Compound	Space group	System	Method	Remark	Result
baddeleyite-type hafnia	-	Si$_{\mathrm{Hf}}$–V$_{\mathrm{Hf}}$ pair	HSE06	the host may rearrange around Si_Hf–v_Hf(0); Si_Hf–v_Hf can rearrange into a lower defect	metastable acceptor ionization energy (0/-) 2.03 eV; metastable E$_{c}$ − ε(0/-) 3.65 eV
monoclinic zirconium dioxide	P2$_{1}$/c	Mg$_{\mathrm{Zr}}$ defect	PBE0	-	metastable acceptor ionization energy (0/-) 2.09 eV; metastable ε(-/2-) − E$_{v}$ 1.39 eV